Computed values

When a neutral rhodium antisite on the tin site in RhPtPdSn (space group No. 47) (32-atom cell, from the pure elements) is calculated with PBEsol, the defect formation energy is 2.51 eV.